An In atom (bonded to 6 O; 3.57 Å from the defect) at an O vacancy holding two H (charge 0; as two H on metals; the missing O was bonded to 3 In and 1 Ga; nearest metals Ga at 1.9 Å, In at 2.3 Å, In at 2.4 Å, In at 2.8 Å and In at 3.6 Å) in a-InGaZnO4 at a low density of 5.53 g/cm³ was studied in r2SCAN meta-GGA (remark: such values missed their lab check, which had only other elements; a learned potential made the glass; includes a lasting rearrangement of the glass), where its ¹¹⁵In quadrupolar coupling constant C_Q equals 98 MHz and its asymmetry parameter η of the electric field gradient tensor equals 0.79.